DFT results

DFT (r2SCAN) gives solute Na atoms in hexagonal HfB2 (hafnium diboride) (P6/mmm) (chemical-potential range limited by precipitation of the pure elements or by vacancies forming spontaneously, without other compounds as competing phases) (remark: this method missed its lab check; may not be converged with the cell's size; this route is in doubt) a Q (V_Hf mechanism, equilibrium, Hf-rich, from the most stable site) of 10.67 eV and an equilibrium activation energy for diffusion by the Hf vacancy mechanism, relative to its most stable site (B-rich limit) of 7.46 eV.